Q: What does PBE0-D3(BJ)/SMD//B3LYP-D4 with no outer waters give for the binding of F⁻ to [BiF2(H2O)5]⁺ in water to give [BiF3(H2O)2] and 3 H2O (remark: the same calculation in ωB97M-V/SMD missed its lab check; the method's mean absolute error on like measurements is 8.8 log units)?
A: The log₁₀ K_bind (25 °C) is 20.1.

Q: What does r2SCAN-D4/SMD//B3LYP-D4 with no outer waters give for the ligand substitution [Hg(H2O)6]²⁺ + C2H7NO ⇄ [Hg(C2H7NO)(H2O)3]²⁺ + 3 H2O in aqueous medium (ligand, in any protonation state: ethanolamine) (remark: the same calculation in ωB97M-V/SMD missed its lab check; the method's mean absolute error on like measurements is 8.8 log units)?
A: The log₁₀ K_bind (25 °C) is 10.5.

Task: estimate the PBE0-D3(BJ)/SMD//B3LYP-D4 with 12 explicit outer waters result for the formation of [Mn(HO2)2(H2O)4]⁺ from [Mn(HO2)(H2O)5]²⁺ and HO2⁻ with release of H2O in aqueous solution (ligand, in any protonation state: peroxide) (remark: the same calculation in ωB97M-V/SMD missed its lab check; the method's mean absolute error on like measurements is 2.2 log units; spin-contaminated).
Answer: log₁₀ K_bind (25 °C) 7.5

Task: estimate the ωB97M-V/SMD//B3LYP-D4 with 12 explicit outer waters result for the formation of [Mn(HO2)(H2O)5]⁺ from [Mn(H2O)6]²⁺ and HO2⁻ with release of H2O in aqueous solution (ligand, in any protonation state: peroxide) (remark: this method missed its lab check; the method's mean absolute error on like measurements is 1.8 log units).
Answer: log₁₀ K_bind (25 °C) 3.3 and standard Gibbs free energy of reaction at 25 °C -18.7 kJ mol⁻¹

Q: What does PBE0-D3(BJ)/SMD//B3LYP-D4 with no outer waters give for the aqueous equilibrium [Ru(NH3)(H2O)5]²⁺ + NH3 ⇌ [Ru(NH3)2(H2O)4]²⁺ + H2O (remark: the same calculation in ωB97M-V/SMD missed its lab check; the method's mean absolute error on like measurements is 8.8 log units)?
A: The log₁₀ K_bind (25 °C) is 10.0.

Q: What does PBE0-D3(BJ)/SMD//B3LYP-D4 with no outer waters give for the formation of [Cu(CHN4)(H2O)4]⁺ from [Cu(H2O)6]²⁺ and CHN4⁻ with release of 2 H2O in aqueous solution (ligand, in any protonation state: tetrazolate) (remark: the same calculation in ωB97M-V/SMD missed its lab check; the method's mean absolute error on like measurements is 8.8 log units)?
A: The log₁₀ K_bind (25 °C) is 10.7.

Q: What does ωB97M-V/SMD//B3LYP-D4 with no outer waters give for the aqueous equilibrium [CeF6]²⁻ + F⁻ ⇌ [CeF7]³⁻ (remark: this method missed its lab check; the method's mean absolute error on like measurements is 8.1 log units)?
A: The log₁₀ K_bind (25 °C) is 1.1 and the standard Gibbs free energy of reaction at 25 °C is -6.4 kJ mol⁻¹.

Task: estimate the r2SCAN-D4/SMD//B3LYP-D4 with no outer waters result for the formation of [Cu(CN)(H2O)4]⁺ from [Cu(H2O)6]²⁺ and CN⁻ with release of 2 H2O in aqueous solution (ligand, in any protonation state: cyanide) (remark: the same calculation in ωB97M-V/SMD missed its lab check; the method's mean absolute error on like measurements is 8.8 log units).
Answer: log₁₀ K_bind (25 °C) 16.8